Calculated properties

crystal & symmetry & system & theory & remark & result \\
\hline
calcium magnesium phosphide CaMg$_5$P$_4$ & P$\bar{3}$m1 & +2.4% biaxial strain in the (0001) plane & HSE & without LO-TO splitting & ω$_{max}$(Γ) 355 1/cm \\
PdSnBi2 & Cmmm & on the lattice of PdSnSb2 & PBEsol+DMFT & - & largest paramagnetic-state d-shell local moment at long times 0.024 Bohr magnetons; max. instantaneous d moment 0.688 Bohr magnetons; m*/m$_{band}$ 1.004 \\
yttrium aluminum oxide Y$_6$Al$_2$O & Fm$\bar{3}$m & - & r²SCAN & - & volume 24.3 Å³ per atom \\
Sb4S5Te & C2/m & - & PET-OMAD-S (machine-learned potential) & without LO-TO splitting & ω$_{max}$(Γ) 328 1/cm \\
Na$_4$SiCN$_4$ & C2/m & - & r²SCAN & - & electron effective mass 0.57 m0 \\
potassium platinum selenide K$_2$PtSe$_2$ & Immm & - & HSE & - & calculated bandgap 1.99 eV \\
CrMoSi3C5 & R3m & - & r²SCAN & - & ΔE$_f$ 0.06 eV/atom \\
Ru-Ni compound RuNi$_4$ & R$\bar{3}$m & - & r²SCAN & - & lowest Γ-point phonon frequency excluding acoustic modes (imaginary reported as negative) 86.36 1/cm \\
Ca$_4$Mg$_2$Sb$_3$As & Cm & - & WC & - & orientationally averaged effective hole mass (harmonic average) 0.347 m0 \\
Cs3RbPd2Se4 & C2 & - & LDA & doubtful: it includes the strain energy of another functional's geometry & ΔE$_f$ -0.92 eV/atom \\
palladium oxide PdO$_2$ & P6$_3$mc & +0.5% biaxial strain in the (0001) plane & PET-OMat-S+D3(BJ) (machine-learned potential) & - & volume 11.6 Å³ per atom \\
Ti-Pt-Ag compound Ti$_4$PtAg & Cmmm & - & GGA-PBEsol & without LO-TO splitting & ω$_{max}$(Γ) 310 1/cm \\